DFT results

uncovered (0001) face of ruthenium, surface Ru atom (bonded to 9 Ru, and to C of the adsorbate; 0.1 Å above the adsorbate-free surface's top heavy atom; one of 3 alike) beside intact adsorbed CF, surface coverage 0.99 nm⁻² | r2SCAN on r2SCAN+rVV10 geometries | atoms-in-molecules (AIM) charge on Ru in the ground state: 0.10 e | Bader charge of Ru with the core hole (hole charge included): -0.21 e